Computed values

- CuInSe2 (110)/AgInS2 (110) interface, fit 2: r2SCAN+rVV10 with HSE06 band edges (remark: not checked against measurements) valence band offset of CuInSe2 with respect to AgInS2 0.62 eV, conduction band offset of CuInSe2 with respect to AgInS2 -0.09 eV
- Lu2Ti2O7 (100)/Ba3SiO5 (001) interface: r2SCAN+rVV10 with HSE06 band edges valence band offset of Lu2Ti2O7 with respect to Ba3SiO5 -1.10 eV, conduction band offset of Lu2Ti2O7 with respect to Ba3SiO5 -1.77 eV
- C2/c Pd5B2(100) on P63/mmc MoSe2(0001): r2SCAN+rVV10 (remark: this method failed a lab check: work of separation) ideal work of separation (W_sep) 1.17 J/m^2
- CuAlSe2 (101)/tetragonal GeO2 (110) interface: r2SCAN+rVV10 with HSE06 band edges valence band offset of CuAlSe2 with respect to GeO2 3.33 eV, conduction band offset of CuAlSe2 with respect to GeO2 1.89 eV
- AlGaAs2 (100) [zincblende (110)]/GaP (110) interface: r2SCAN+rVV10 with HSE06 band edges (remark: not checked against measurements) valence band offset of AlGaAs2 with respect to GaP 0.31 eV, conduction band offset of AlGaAs2 with respect to GaP -0.15 eV
- RuAl (110)/Sn-terminated Ti2SnC (0001) interface: r2SCAN+rVV10 (remark: this method failed its lab check) separation work 2.96 J/m^2, work of adhesion (lesser of the work of separation and twice the metal surface energy) 2.96 J/m^2, contact angle 85 degrees
- junction between β-(AlxGa1−x)2O3 (x = 0.375) and β-Ga2O3 grown on β-Al0.25Ga1.75O3(−201): a dielectric-dependent hybrid+SOC conduction band offset of β-Ga2O3 with respect to β-Al0.75Ga1.25O3 -0.586 eV, computed band gap E_g of β-Al0.75Ga1.25O3 5.817 eV, computed band gap E_g of β-Ga2O3 5.118 eV
- NiAl (110)/LiYF4 (112) interface: r2SCAN+rVV10 (remark: this method failed a lab check: a work of adhesion's change between two substrates) separation work 0.48 J/m^2, work of adhesion (lesser of the work of separation and twice the metal surface energy) 0.48 J/m^2, contact angle 140 degrees
- Pt in place of Ti at the interface of TiSi(111) on Si(001), 1.12×10¹⁴ per cm²: r2SCAN (remark: another sort of site lies lower; a nearly equal site gives another shift; an idealized interface; this method failed its lab check) n-type Schottky barrier height 0.33 eV, SBH for holes 0.45 eV
- CoSi on Si(001), with segregated Pd: r2SCAN areal energy density of the interface 1.24 J/m^2
- Cu2ZnSiTe4 (001)/Li3TaO4 (001) interface: r2SCAN+rVV10 with HSE06 band edges valence band offset of Cu2ZnSiTe4 with respect to Li3TaO4 3.23 eV, conduction band offset of Cu2ZnSiTe4 with respect to Li3TaO4 -2.04 eV
- Er3Si5 on a H-terminated diamond (111) substrate: r2SCAN with HSE06 band edges (remark: this method failed its lab check; 4f levels left out) φ_Bn 4.30 eV, φ_Bp 1.00 eV
- Sb2TeSe2 (0001) on a PtS2 (0001) substrate: r2SCAN+rVV10 ideal work of separation (W_sep) 0.29 J/m^2, shortest nearest-neighbour distance across the interface 3.48 Å
- amorphous SiO2/largely crystalline HfO2 with an oxide layer of 50% Ce and 50% Ge: r2SCAN (remark: a learned potential made the glass) ΔV_T -0.392 V, thickness increment Δt 2.866 Å, excess energy per cation over the crystalline oxide 0.455 eV
- PtSe2 (0001) on a PdCoO2 (0001) substrate: r2SCAN+rVV10 ideal work of separation (W_sep) 2.57 J/m^2, shortest nearest-neighbour distance across the interface 2.32 Å, ΔΦ (PtSe2 relative to PdCoO2) 0.42 eV
- Mo (110)/LaAlO3 (11−20) interface: r2SCAN+rVV10 (remark: this method failed a lab check: a work of adhesion's change between two substrates) separation work 1.91 J/m^2, work of adhesion (lesser of the work of separation and twice the metal surface energy) 1.91 J/m^2, contact angle 116 degrees